At the r2SCAN molecular dynamics level, the recoil ejection of GeH from the surface of Si0.5Ge0.5(100), with OH on each dimer's Si and H on its Ge, on alternate sides of the row (kick along the outward normal to the group GeH as a whole, which has 1 Ge-Ge and 2 Ge-Si bonds to the surface and whose Ge lies 2.12 Å below the highest atom, 1.22 nm² cell at 0 K, one trajectory after a recoil of 8.166 eV) shows a F_restoring on GeH at t = 144.74 fs of 0.31 eV/Å and a F_restoring on GeH at t = 182.16 fs of -0.89 eV/Å.